Calculated properties

Calculations on Hf$_5$Se$_6$Te$_4$ (space group Cm, monoclinic) with vdW-DF2 (remark: doubtful: it includes the strain energy of another functional's geometry) yield a formation enthalpy of -1.1 eV/atom.